DFT results

TiNb3CN3 (P3m1, no. 156), +1.6% biaxial strain in the (0001) plane / DFT-PBEsol / density of electronic states g(E) within roughly 0.2 eV on either side of the Fermi level: 0.422 states/eV per atom / energy difference ΔE with respect to the unstrained lattice: 4.821 meV per atom / average in-plane stress (σxx + σyy)/2 (tensile > 0): 4.673 GPa
C10H6S2 (P-1, no. 2), at 0.5 GPa / r²SCAN+D3(BJ) / calculated direct band gap: 2.526 eV
KH3Cu2S2O10 (C2/m, no. 12) / PBEsol+SOC / max. atomic spin moment ms: 0.634 Bohr magnetons / largest magnitude of the atomic orbital moment μL: 0.070 Bohr magnetons
Sc2ZrPd (P4/mmm, no. 123), +1% biaxial strain in the (001) plane, other dimensions held / optB86b-vdW / density of electronic states g(E) within roughly 0.2 eV on either side of the Fermi level: 1.165 states/eV per atom / avg. Fermi velocity vF: 2.904 10⁵ m/s